DFT results

| Crystal | Symmetry | Theory | ΔE_f [eV atom⁻¹] |
|---|---|---|---|
| rhombohedral W2ScB6 | #166 | DFT (PBE) | -0.50 |